First-principles data

| Formula | Space group | Case | Functional | Volume per atom [Å3/atom] |
|---|---|---|---|---|
| InGaZnO₄ | R3m, #160 | under biaxial strain of +0.5% in the (10-10) plane | PET-OMAD-S+D3(BJ) (machine-learned potential) | 12 |
| HfPdCuIn | F-43m | - | WC | 17 |